Calculated properties

Task: estimate the r2SCAN+rVV10 result for adsorbed BCl₃ on clean NiO(100) (coverage 0.73 per nm², intact) (remark: no Hubbard U).
Answer: min. d(Cl–Ni), adsorbate Cl to surface Ni 2.34 angstrom, min. d(B–O), adsorbate B to surface O 1.43 angstrom and maximum change in B–Cl bond length upon adsorption 0.182 angstrom